{"compound": "dissociative attachment process e + C₂F₅Cl → F⁻ + CF₂ClCF₂ in the gas phase", "system": "parent molecule: chloropentafluoroethane", "method": "ωB97M-V//ωB97X-D3(BJ)", "remark": "not checked against measurements", "thermochemical threshold E_th(0 K) [eV]": 1.99}
{"compound": "amorphous Si₃N₄ with 4.3×10¹⁴ cm⁻² NH₂ and 4.3×10¹⁴ cm⁻² NH", "system": "reaction [C2H3O2]* + Mo(PhEt)2 → [C2H3O2]Mo(PhEt)* + PhEt (Mo(PhEt)2 = bis(ethylbenzene)molybdenum) at a full inhibitor layer of acetic acid (bound by AcOH + NH2* → C2H3O2* + NH3; 4.3 per nm²), less one molecule per cell,, 1.16 nm² of surface per supercell", "method": "HSE06-D3(BJ)//r²SCAN+rVV10", "remark": "not checked against measurements; from a constrained structure, not a true saddle; its edge-sharing tetrahedra may be unusually reactive; one patch of a glass that a learned potential made; the constraint may raise the top; the slab has a lower form", "transition-state energy relative to the separated reactants [eV]": 0.97, "activation energy from the adsorbed state [eV]": 2.08}
{"compound": "gas-phase reaction TeMe(iBu) → TeMe + iBu", "method": "ωB97M-V//PBE0-D3(BJ)", "remark": "spin-orbit coupling is treated only roughly", "bond-breaking enthalpy at 298 K [kJ mol⁻¹]": 212.2, "reaction free energy at 298 K and 1 bar [kJ mol⁻¹]": 160, "reaction free energy at 500 K and 1 bar [kJ mol⁻¹]": 122, "reaction free energy at 700 K and 1 bar [kJ mol⁻¹]": 85}
{"compound": "a-SiO₂ slab with 4.1 surface OH per nm²", "system": "reaction [C2H3O2]* + HfCp2Me2 → Me* + [C2H3O2]Hf(C5H5)2Me (HfCp2Me2 = bis(cyclopentadienyl)dimethylhafnium) at a full inhibitor layer of acetic acid (bound by AcOH + OH* → C2H3O2* + H2O; 3.4 per nm²), A = 1.45 nm², P = 10 Pa", "method": "transition-state theory on r²SCAN+rVV10", "remark": "not checked against measurements; a higher saddle may lie on the way; an unconfirmed saddle; one patch of a glass that a learned potential made; the slab has a lower form; with estimated vibrations", "Arrhenius activation energy of the reaction from the adsorbed state at 250 °C [eV]": 1.12, "log10(A / s⁻¹) for the reaction from the adsorbed state at 250 °C": 12.0, "log10 of the first-order rate constant for reaction of the adsorbed species, in s⁻¹, at 250 °C": 1.2, "log k_b (base 10, backward reaction, s⁻¹) at 250 °C": -6.3, "log10 γ (γ = reaction probability per collision) at 250 °C": -9.9}
{"compound": "clean Cu(100) single-crystal surface", "system": "ordered monolayer of the carboxylic acid C5H10O2 (R-COOH → RCOO* + ½ H2, R = butyl), areal density 4.51 nm⁻², 2-molecule supercell", "method": "r²SCAN+rVV10 on rev-vdW-DF2 geometries", "remark": "this kind of calculation missed its lab check; such changes were mostly too negative", "Φ_coated − Φ_uncoated [eV]": -1.04}
{"compound": "orthorhombic Sr₂Pt₂Cd", "space_group": "Immm", "system": "structure optimized with r2SCAN, axes chosen so that c > b > a", "method": "LAK", "ballistic conductance per unit area across the (111) plane [×10¹⁵ S/m²]": 0.499}
{"compound": "amorphous In-Ga-Zn oxide (In:Ga:Zn = 2:2:1)", "system": "In atom (bonded to 5 O; to 6 O without the defect; 2.80 Å from the defect) at interstitial H (charge -1; as a hydroxyl; nearest metals In at 2.5 Å, In at 2.7 Å, Ga at 2.8 Å, In at 2.8 Å and In at 2.9 Å)", "method": "LAK on r²SCAN geometries", "remark": "such values missed their lab check, which had only other elements; a learned potential made the glass; metals trap two of the electrons, and in HSE06 such forms are almost never as stable as charge +1", "¹¹⁵In NMR quadrupolar coupling parameter C_Q [MHz]": 308}
{"compound": "gas-phase dissociation Si(OH)(OEt)2⁺ → Si(OH)(OEt) + OEt⁺ (rearranged)", "method": "ωB97M-V//ωB97X-D3(BJ)", "remark": "not checked against measurements", "dissociation energy D_0 [eV]": 2.93}
{"compound": "reaction Ni(dmap)2(g) + 3 SiH2I2(g) → NiSi2(s) + CH3N(CH3)CH2C(CH3)O(g) + CH3CHCH2(g) + CH3NCH2(g) + SiI2(g) + H2(g) + H2O(g) + 4 HI(g)", "system": "dmap: 1-dimethylamino-2-propoxide", "method": "rev-vdW-DF2", "remark": "this method missed its lab check, putting depositions too far uphill", "electronic reaction energy ΔE_r [eV]": 4.02, "Gibbs free energy change at 200 °C for gaseous reactants and products each at 1 bar [eV]": -1.08, "Gibbs free energy change at 300 °C for gaseous reactants and products each at 1 bar [eV]": -2.03, "Gibbs free energy change at 400 °C for gaseous reactants and products each at 1 bar [eV]": -2.98}
{"compound": "gaseous SiO(OH)", "system": "name: hydroxooxosilicon", "method": "ωB97M-V//ωB97X-D3(BJ)", "Si 3s component of the MO emptied upon vertical ionization [%]": 36, "O 2p component of the MO emptied upon vertical ionization [%]": 33, "Si 3p component of the MO emptied upon vertical ionization [%]": 20, "weight of the vertical-ionisation hole orbital outside the span of the occupied free-atom shells [%]": 5, "√⟨r²⟩ of the orbital emptied upon vertical ionization [angstrom]": 1.6}
{"compound": "a-InGaZnO₄ model prepared by cooling at 3 K/ps", "system": "Ga atom (bonded to 4 O; 3.54 Å from the defect) at interstitial H (charge -1; as a hydroxyl; nearest metals Ga at 2.4 Å, Ga at 2.5 Å, Zn at 2.5 Å, Ga at 2.6 Å and In at 2.7 Å)", "method": "r2SCAN", "remark": "not checked against measurements; a learned potential made the glass; metals trap two of the electrons, and in HSE06 such forms are almost never as stable as charge +1; includes a lasting rearrangement of the glass; without the cell's charged background, about 0.2 eV higher per unit of positive charge; with the core hole its sign may differ", "Ga 1s XPS binding energy shift (initial-state approximation) referenced to the mean of all Ga sites in the defect-free film [eV]": -0.01, "Ga 1s BE shift (initial state only, same atom, defective minus pristine) [eV]": -0.02}
{"compound": "copper replacing one host atom in the outermost plane of the aluminum (111) surface", "method": "BEEF-vdW on rescaled rev-vdW-DF2 geometries", "remark": "the same calculation in rev-vdW-DF2 missed its lab check on pure metals", "Cu_Al defect formation energy with chemical potentials from solid Cu and solid Al [eV]": -0.10, "energy of segregation from the corresponding site 4.7 Å deep to this site (negative if favorable) [eV]": 0.00}
{"compound": "breakdown of CHCHCC already adsorbed on molybdenum (110) into C₂H₂* and C2*", "method": "r²SCAN+rVV10//rev-vdW-DF2", "remark": "not checked against measurements", "reaction energy at infinite separation of the adsorbed species [eV]": -1.25}
{"compound": "cation-codoped polar orthorhombic Hf₀.₅Zr₀.₅O₂ containing Y (6.25% of cation sites) and Ta (6.25% of cation sites)", "system": "at zero stress, one Hf₁₄Zr₁₄Y₂Ta₂O₆₄ SQS realization, spatially uniform switching, roles of polar and spacer layers exchanged", "method": "PBEsol", "remark": "not checked against measurements; another path to the same state is lower", "ferroelectric switching barrier [meV per formula unit]": 85.9}
{"compound": "H-terminated AlN(0001)", "system": "reaction GeH4(g) + H* → GeH3* + H2(g) (exchange with a surface group; the molecule's H atom bonds to the surface group's H atom, and the rest of the molecule stays on the surface) at a surface Al atom, 75% H coverage of the top-layer atoms, lateral cell area 1.00 nm²", "method": "ωB97M-V//r²SCAN+rVV10", "remark": "not checked against measurements", "binding energy before reaction (negative if bound) [eV]": -1.00, "reaction energy with both reactants and products at infinite separation [eV]": -0.76, "energy of the adsorbed products relative to the separated reactants, before desorption [eV]": -1.17, "desorption energy E_des (gaseous product) [eV]": 0.42}
{"compound": "AlBrCl2 adsorbed on Al/Sc-terminated Al3Sc(111)", "method": "rev-vdW-DF2", "shortest Al(adsorbate)–Al(surface) bond length [angstrom]": 2.62, "smallest bond length between Al of the adsorbate and Sc of the surface [angstrom]": 3.11, "smallest bond length between Br of the adsorbate and Sc of the surface [angstrom]": 2.90, "smallest bond length between Br of the adsorbate and Al of the surface [angstrom]": 3.00, "smallest bond length between Cl of the adsorbate and Sc of the surface [angstrom]": 2.65, "Al–Br bond length in the adsorbate [angstrom]": 2.56}